DFT results

We ran DFT-PBEsol on randomly distributed substitutional As on Mo sites in molybdenum (Mo) (Im-3m, no. 229) (3.0 defects per 100 lattice sites) and found that its typical As–As nearest-neighbor distance is 5.27 angstrom, its typical nearest-neighbor distance from As to Mo is 2.70 angstrom and its typical Mo–Mo nearest-neighbor distance is 2.69 angstrom.